Relaxed structures from a DFT study of these cases:
- atomic Cl on the Al/Ru-terminated RuAl(110) surface; 1.3 Cl atoms/nm²
- subsurface interstitial Cl under the Al/Ru-terminated RuAl(110) surface; 1.3 Cl atoms/nm²
- inward diffusion of Cl at the Al/Ru-terminated RuAl(110) surface; 1.3 Cl atoms/nm²
- outward diffusion of Cl at the Al/Ru-terminated RuAl(110) surface; 1.3 Cl atoms/nm²
- the transition state for diffusion of Cl into the Al/Ru-terminated RuAl(110) surface; 1.3 Cl atoms/nm²

They can include metastable forms, forms that only their symmetry keeps from distorting, and reference structures, such as a clean host or a free molecule. Many lattices were held, and may come from another functional. Learned potentials proposed many of the starting structures, and made any amorphous part.

A slab (36 Al, 1 Cl and 36 Ru atoms), relaxed in rev-vdW-DF2 with the first 24 atoms held:
73
Lattice="8.9748 0 0 -2.9916 8.4615 0 0 0 24.1" pbc="T T F"
Ru 4.487 0 5.5
Al 1.994 0.705 5.5
Ru -0.499 1.41 5.5
Al 5.983 2.115 5.5
Ru 3.49 2.821 5.5
Al 0.997 3.526 5.5
Ru -1.496 4.231 5.5
Al 4.986 4.936 5.5
Ru 2.493 5.641 5.5
Al 0 6.346 5.5
Ru -2.493 7.051 5.5
Al 3.989 7.756 5.5
Al 0 0 7.615
Ru 6.482 0.705 7.615
Al 3.989 1.41 7.615
Ru 1.496 2.115 7.615
Al -0.997 2.821 7.615
Ru 5.485 3.526 7.615
Al 2.992 4.231 7.615
Ru 0.499 4.936 7.615
Al -1.994 5.641 7.615
Ru 4.487 6.346 7.615
Al 1.994 7.051 7.615
Ru -0.499 7.756 7.615
Ru 4.488 0.001 9.726
Al 1.996 0.705 9.711
Ru 8.476 1.409 9.723
Al 5.984 2.115 9.712
Ru 3.492 2.821 9.723
Al 0.997 3.523 9.713
Ru -1.494 4.231 9.723
Al 4.988 4.936 9.708
Ru 2.492 5.64 9.722
Al 0.001 6.348 9.712
Ru -2.492 7.053 9.721
Al 3.988 7.756 9.71
Ru 6.478 0.7 11.829
Ru 1.494 2.108 11.834
Al 7.976 2.815 11.839
Ru 5.485 3.531 11.828
Al 2.989 4.227 11.841
Ru 0.496 4.936 11.83
Al -1.991 5.648 11.837
Ru 4.486 6.342 11.824
Ru -0.49 7.763 11.834
Al 5.982 8.458 11.843
Al 3.993 1.412 11.851
Al 1.992 7.051 11.851
Al 1.99 0.698 13.945
Ru 8.467 1.406 13.948
Al 5.979 2.123 13.924
Ru 3.484 2.826 13.943
Al 0.993 3.519 13.925
Ru -1.492 4.233 13.934
Al 4.986 4.938 13.932
Ru 2.492 5.628 13.939
Al -0.003 6.353 13.938
Ru -2.484 7.05 13.943
Al 3.993 7.743 13.923
Ru 4.492 0.002 13.986
Ru 6.543 0.721 16.012
Al 4.003 1.459 16.048
Ru 1.496 2.134 16.024
Ru 5.497 3.533 16.026
Ru 0.52 4.927 16.017
Al -1.976 5.643 16.039
Ru 4.506 6.351 16.031
Al 2.037 7.02 16.044
Al -2.959 8.457 16.044
Al -0.989 2.841 16.051
Al 3.012 4.237 16.076
Ru -0.508 7.748 16.062
Cl 1.069 8.311 17.962

A slab (36 Al, 1 Cl and 36 Ru atoms), relaxed in rev-vdW-DF2 with the first 24 atoms held:
73
Lattice="8.9748 0 0 -2.9916 8.4615 0 0 0 24.1" pbc="T T F"
Ru 4.487 0 5.5
Al 1.994 0.705 5.5
Ru -0.499 1.41 5.5
Al 5.983 2.115 5.5
Ru 3.49 2.821 5.5
Al 0.997 3.526 5.5
Ru -1.496 4.231 5.5
Al 4.986 4.936 5.5
Ru 2.493 5.641 5.5
Al 0 6.346 5.5
Ru -2.493 7.051 5.5
Al 3.989 7.756 5.5
Al 0 0 7.615
Ru 6.482 0.705 7.615
Al 3.989 1.41 7.615
Ru 1.496 2.115 7.615
Al -0.997 2.821 7.615
Ru 5.485 3.526 7.615
Al 2.992 4.231 7.615
Ru 0.499 4.936 7.615
Al -1.994 5.641 7.615
Ru 4.487 6.346 7.615
Al 1.994 7.051 7.615
Ru -0.499 7.756 7.615
Ru 4.488 0 9.722
Al 1.996 0.705 9.708
Ru -0.497 1.409 9.719
Al 5.984 2.112 9.719
Ru 3.492 2.822 9.725
Al 0.996 3.527 9.708
Ru 7.477 4.231 9.72
Al 4.986 4.94 9.718
Ru 2.494 5.64 9.725
Al 0.001 6.345 9.709
Ru -2.492 7.053 9.72
Al 3.988 7.755 9.714
Ru 6.482 0.695 11.84
Al 3.995 1.41 11.849
Ru 1.501 2.116 11.821
Al 7.976 2.82 11.827
Ru 5.483 3.528 11.836
Al 2.993 4.233 11.85
Ru 0.497 4.936 11.824
Al 6.979 5.642 11.832
Ru 4.481 6.352 11.843
Al 1.993 7.051 11.849
Ru -0.497 7.758 11.822
Al -2.99 8.46 11.834
Al 1.996 0.708 13.921
Ru 8.47 1.416 13.921
Al 5.984 2.102 13.937
Al 0.998 3.526 13.914
Ru 7.472 4.226 13.932
Al 4.982 4.947 13.943
Al -0.007 6.342 13.921
Ru 6.477 7.045 13.929
Ru 3.493 2.823 13.954
Ru 2.494 5.644 13.958
Al 3.994 7.761 13.988
Ru 1.498 8.459 13.96
Al 0.042 0.038 16.004
Ru 1.508 2.144 16.015
Al 7.973 2.799 16.04
Ru 5.492 3.518 16.01
Ru 0.483 4.904 16.015
Al 6.973 5.638 16.048
Al 1.916 7.013 16.047
Ru -0.516 7.752 16.017
Ru 6.523 0.713 16.113
Al 3.991 1.404 16.074
Al 3.012 4.252 16.072
Ru 4.535 6.38 16.11
Cl 3.319 7.519 17.959

A slab (36 Al, 1 Cl and 36 Ru atoms), relaxed in rev-vdW-DF2 with the first 24 atoms held:
73
Lattice="8.9748 0 0 -2.9916 8.4615 0 0 0 24.1" pbc="T T F"
Ru 4.487 0 5.5
Al 1.994 0.705 5.5
Ru -0.499 1.41 5.5
Al 5.983 2.115 5.5
Ru 3.49 2.821 5.5
Al 0.997 3.526 5.5
Ru -1.496 4.231 5.5
Al 4.986 4.936 5.5
Ru 2.493 5.641 5.5
Al 0 6.346 5.5
Ru -2.493 7.051 5.5
Al 3.989 7.756 5.5
Al 0 0 7.615
Ru 6.482 0.705 7.615
Al 3.989 1.41 7.615
Ru 1.496 2.115 7.615
Al -0.997 2.821 7.615
Ru 5.485 3.526 7.615
Al 2.992 4.231 7.615
Ru 0.499 4.936 7.615
Al -1.994 5.641 7.615
Ru 4.487 6.346 7.615
Al 1.994 7.051 7.615
Ru -0.499 7.756 7.615
Al 2.005 0.669 9.716
Ru -0.499 1.41 9.733
Al 5.972 2.151 9.716
Al 0.979 3.55 9.719
Ru -1.522 4.306 9.659
Al 4.943 4.912 9.735
Ru 2.493 5.641 9.736
Al 0.042 6.37 9.735
Ru 6.508 6.975 9.659
Al 4.006 7.732 9.719
Ru 4.516 0.016 9.751
Ru 3.461 2.804 9.751
Al 7.854 3.159 11.682
Al -2.869 8.122 11.682
Ru 6.472 0.707 11.819
Ru 1.504 2.113 11.819
Al 3.988 1.41 11.88
Ru 5.447 3.532 11.898
Al 2.968 4.229 11.86
Ru 0.509 4.968 11.894
Ru 4.475 6.313 11.895
Al 2.016 7.052 11.86
Ru -0.462 7.748 11.898
Al 6.98 5.64 11.982
Cl -0.499 1.41 12.853
Ru 4.579 0.006 14.006
Al 2.125 0.621 14.042
Al 5.849 2.196 14.044
Ru 3.395 2.812 14.006
Al 1.001 3.638 14.039
Al 4.976 4.922 14.037
Ru 2.492 5.639 13.984
Al 0.007 6.358 14.037
Al 3.982 7.641 14.04
Ru 7.482 4.192 14.137
Ru -2.498 7.087 14.137
Ru 8.473 1.408 15.033
Ru 6.476 0.708 16.132
Al 3.986 1.409 16.128
Ru 1.495 2.106 16.131
Al 2.947 4.245 16.128
Al 2.033 7.031 16.127
Ru 5.405 3.555 16.189
Ru 0.51 4.993 16.186
Al 6.978 5.639 16.222
Ru 4.472 6.285 16.185
Ru -0.423 7.724 16.189
Al 7.839 3.155 16.687
Al -2.857 8.122 16.687

A slab (36 Al, 1 Cl and 36 Ru atoms), relaxed in rev-vdW-DF2 with the first 24 atoms held:
73
Lattice="8.9748 0 0 -2.9916 8.4615 0 0 0 24.1" pbc="T T F"
Ru 4.487 0 5.5
Al 1.994 0.705 5.5
Ru -0.499 1.41 5.5
Al 5.983 2.115 5.5
Ru 3.49 2.821 5.5
Al 0.997 3.526 5.5
Ru -1.496 4.231 5.5
Al 4.986 4.936 5.5
Ru 2.493 5.641 5.5
Al 0 6.346 5.5
Ru -2.493 7.051 5.5
Al 3.989 7.756 5.5
Al 0 0 7.615
Ru 6.482 0.705 7.615
Al 3.989 1.41 7.615
Ru 1.496 2.115 7.615
Al -0.997 2.821 7.615
Ru 5.485 3.526 7.615
Al 2.992 4.231 7.615
Ru 0.499 4.936 7.615
Al -1.994 5.641 7.615
Ru 4.487 6.346 7.615
Al 1.994 7.051 7.615
Ru -0.499 7.756 7.615
Ru 4.473 0.036 9.693
Al 1.979 0.738 9.697
Ru 8.467 1.413 9.744
Al 5.993 2.133 9.719
Ru 3.499 2.824 9.731
Al 1.008 3.492 9.697
Al 5.005 4.94 9.723
Ru 2.506 5.603 9.692
Al 0.022 6.353 9.688
Al 4.035 7.762 9.694
Ru -1.477 4.24 9.758
Ru -2.468 7.051 9.763
Al 2.251 7.136 11.548
Ru 0.478 4.843 11.82
Ru -0.585 7.815 11.823
Al 8.925 0.003 11.894
Ru 6.473 0.743 11.863
Al 3.987 1.435 11.852
Ru 1.476 2.107 11.9
Al 7.953 2.806 11.898
Ru 5.475 3.523 11.867
Al 3.012 4.214 11.854
Al 6.953 5.615 11.94
Ru 4.511 6.316 11.879
Cl 0.745 6.613 13.152
Al 3.953 7.778 13.94
Ru 8.437 1.403 14.016
Al 5.937 2.119 13.995
Ru 3.415 2.794 13.998
Al 4.973 4.887 14.018
Ru 4.45 0.072 14.081
Al 1.912 0.656 14.073
Al 0.918 3.52 14.072
Ru 7.404 4.163 14.065
Ru 2.52 5.577 14.076
Ru 6.375 7.044 14.056
Al -0.484 6.172 14.837
Ru 6.326 0.614 16.09
Ru 1.4 2.083 16.113
Ru 5.431 3.482 16.145
Ru 4.291 6.366 16.082
Al 3.898 1.452 16.201
Al 7.848 2.707 16.183
Al 2.971 4.158 16.189
Al 5.823 8.453 16.157
Al 1.775 6.985 16.323
Ru 0.477 4.714 16.394
Ru -0.669 7.897 16.407
Al 6.699 5.63 16.5

A slab (36 Al, 1 Cl and 36 Ru atoms), relaxed in rev-vdW-DF2 with the first 24 atoms held:
73
Lattice="8.9748 0 0 -2.9916 8.4615 0 0 0 24.1" pbc="T T F"
Ru 4.487 0 5.5
Al 1.994 0.705 5.5
Ru -0.499 1.41 5.5
Al 5.983 2.115 5.5
Ru 3.49 2.821 5.5
Al 0.997 3.526 5.5
Ru -1.496 4.231 5.5
Al 4.986 4.936 5.5
Ru 2.493 5.641 5.5
Al 0 6.346 5.5
Ru -2.493 7.051 5.5
Al 3.989 7.756 5.5
Al 0 0 7.615
Ru 6.482 0.705 7.615
Al 3.989 1.41 7.615
Ru 1.496 2.115 7.615
Al -0.997 2.821 7.615
Ru 5.485 3.526 7.615
Al 2.992 4.231 7.615
Ru 0.499 4.936 7.615
Al -1.994 5.641 7.615
Ru 4.487 6.346 7.615
Al 1.994 7.051 7.615
Ru -0.499 7.756 7.615
Al 6.048 1.939 9.612
Al 4.925 5.115 9.612
Al 2.023 0.714 9.719
Ru -0.458 1.393 9.747
Al 0.99 3.529 9.733
Ru 2.453 5.654 9.749
Al -0.027 6.332 9.731
Ru -2.481 7.092 9.747
Ru 1.484 8.424 9.746
Ru 3.516 2.837 9.766
Ru 7.437 4.211 9.774
Al 3.988 7.756 9.764
Ru 5.455 3.516 11.341
Al 0.007 0.005 11.921
Ru 6.492 0.733 11.907
Al 3.995 1.333 11.915
Ru 1.556 2.11 11.862
Al -0.905 2.77 11.903
Al 2.916 4.287 11.913
Ru 0.446 4.932 11.886
Al -1.982 5.721 11.905
Ru 4.495 6.327 11.908
Al 1.998 7.051 11.908
Ru -0.495 7.766 11.872
Cl 5.615 3.576 13.465
Al 2.038 0.715 14.015
Al 1.073 3.494 13.954
Al -0.005 6.404 13.984
Al 4.004 7.763 14.049
Ru -0.432 1.42 14.066
Ru 3.522 2.822 14.149
Ru 2.438 5.654 14.061
Ru -2.453 7.084 14.072
Ru 1.486 8.43 14.063
Ru -1.33 4.276 14.271
Al 6.138 1.69 14.359
Al 4.819 5.364 14.355
Ru 1.565 2.166 16.114
Ru 0.428 4.88 16.072
Al 0.086 0.054 16.213
Al 1.92 6.995 16.207
Ru -0.485 7.757 16.162
Al 4.045 1.374 16.279
Al 7.969 2.685 16.34
Ru 5.494 3.529 16.272
Al 3.008 4.31 16.259
Al 6.902 5.719 16.339
Ru 6.52 0.562 16.375
Ru 4.445 6.481 16.377

A slab (36 Al, 1 Cl and 36 Ru atoms), relaxed in rev-vdW-DF2 with the first 24 atoms held:
73
Lattice="8.9748 0 0 -2.9916 8.4615 0 0 0 24.1" pbc="T T F"
Ru 4.487 0 5.5
Al 1.994 0.705 5.5
Ru -0.499 1.41 5.5
Al 5.983 2.115 5.5
Ru 3.49 2.821 5.5
Al 0.997 3.526 5.5
Ru -1.496 4.231 5.5
Al 4.986 4.936 5.5
Ru 2.493 5.641 5.5
Al 0 6.346 5.5
Ru -2.493 7.051 5.5
Al 3.989 7.756 5.5
Al 0 0 7.615
Ru 6.482 0.705 7.615
Al 3.989 1.41 7.615
Ru 1.496 2.115 7.615
Al -0.997 2.821 7.615
Ru 5.485 3.526 7.615
Al 2.992 4.231 7.615
Ru 0.499 4.936 7.615
Al -1.994 5.641 7.615
Ru 4.487 6.346 7.615
Al 1.994 7.051 7.615
Ru -0.499 7.756 7.615
Ru 4.493 0.021 9.729
Al 1.994 0.705 9.731
Ru 8.47 1.388 9.731
Al 5.997 2.124 9.715
Ru 3.511 2.811 9.733
Al 1.027 3.436 9.657
Al 4.986 4.935 9.719
Al -0.032 6.435 9.657
Ru 6.461 7.061 9.733
Al 3.973 7.748 9.709
Ru -1.474 4.241 9.762
Ru 2.472 5.63 9.754
Ru 0.507 4.938 11.564
Ru 6.482 0.698 11.841
Ru 4.446 6.352 11.841
Al 3.994 1.412 11.867
Ru 1.499 2.113 11.873
Al 7.984 2.752 11.873
Ru 5.523 3.524 11.851
Al 3.044 4.176 11.868
Al 6.921 5.693 11.87
Al 1.979 7.116 11.868
Ru -0.507 7.754 11.872
Al 5.976 8.456 11.877
Cl 0.419 4.896 13.75
Al 4.94 4.96 13.928
Ru 4.523 0.049 14.021
Al 1.991 0.7 14.019
Ru 8.44 1.363 14.025
Al 6.007 2.058 13.959
Ru 3.582 2.805 14.015
Ru 2.541 5.665 14.023
Ru 6.404 7.053 14.021
Al 3.958 7.765 13.973
Ru 7.308 4.178 14.083
Al 1.221 3.002 14.22
Al -0.183 6.869 14.218
Ru 5.537 3.567 16.041
Ru 6.478 0.697 16.115
Ru 0.483 4.931 16.097
Ru 4.434 6.307 16.068
Al 4.052 1.456 16.183
Al -0.944 2.758 16.232
Al 2.981 4.157 16.191
Al -1.993 5.743 16.231
Al 1.948 7.079 16.204
Al 5.921 8.417 16.184
Ru 1.528 2.002 16.311
Ru -0.525 7.87 16.306

A slab (36 Al, 1 Cl and 36 Ru atoms), relaxed in rev-vdW-DF2 with the first 24 atoms held:
73
Lattice="8.9748 0 0 -2.9916 8.4615 0 0 0 24.1" pbc="T T F"
Ru 4.487 0 5.5
Al 1.994 0.705 5.5
Ru -0.499 1.41 5.5
Al 5.983 2.115 5.5
Ru 3.49 2.821 5.5
Al 0.997 3.526 5.5
Ru -1.496 4.231 5.5
Al 4.986 4.936 5.5
Ru 2.493 5.641 5.5
Al 0 6.346 5.5
Ru -2.493 7.051 5.5
Al 3.989 7.756 5.5
Al 0 0 7.615
Ru 6.482 0.705 7.615
Al 3.989 1.41 7.615
Ru 1.496 2.115 7.615
Al -0.997 2.821 7.615
Ru 5.485 3.526 7.615
Al 2.992 4.231 7.615
Ru 0.499 4.936 7.615
Al -1.994 5.641 7.615
Ru 4.487 6.346 7.615
Al 1.994 7.051 7.615
Ru -0.499 7.756 7.615
Ru -1.517 4.289 9.644
Ru 4.512 0.01 9.75
Al 2.005 0.679 9.728
Ru -0.491 1.387 9.739
Al 5.974 2.127 9.708
Ru 3.464 2.804 9.748
Al 0.99 3.53 9.707
Al 4.956 4.918 9.729
Ru 2.494 5.636 9.729
Al 0.027 6.368 9.727
Ru 6.489 7.018 9.691
Al 3.992 7.743 9.734
Al -1.044 2.978 11.587
Al 6.985 5.616 11.833
Al -2.943 8.329 11.758
Ru 6.51 0.742 11.872
Al 3.969 1.386 11.878
Ru 1.462 2.108 11.856
Ru 5.468 3.495 11.867
Al 2.995 4.226 11.858
Ru 0.516 4.936 11.852
Ru 4.507 6.325 11.874
Al 2.017 7.057 11.852
Ru -0.496 7.728 11.88
Cl 8.298 1.784 13.623
Ru 7.488 4.152 13.917
Al 2.087 0.614 13.986
Al 5.781 2.139 14.018
Ru 3.395 2.794 14.008
Al 1.07 3.643 13.977
Al 4.982 4.886 14.007
Ru 2.519 5.649 13.986
Al 0.024 6.307 14
Ru -2.467 6.988 14.036
Al 3.995 7.666 13.962
Ru 1.557 8.422 14.021
Ru -0.126 0.406 15.64
Ru 6.438 0.636 16.075
Al 3.926 1.363 16.142
Ru 1.512 2.154 16.086
Ru 5.487 3.437 16.103
Al 3.092 4.313 16.141
Ru 0.553 4.824 16.086
Al 7.038 5.46 16.106
Ru 4.595 6.418 16.135
Ru -0.576 7.684 16.136
Al 1.969 6.979 16.169
Al 7.922 2.848 16.382
Al -2.613 7.539 17.596
